DFT results

C16H12N6Pd (P21/c) by r2SCAN+rVV10 → theoretical band gap 2.42 eV